Computed values

r2SCAN run on MnCuTlS2 in Cccm finished: formation energy from the elements = -0.67 eV per atom
HSE06 run on CrCsCl3 in Cmcm finished: computed E_gap = 3.06 eV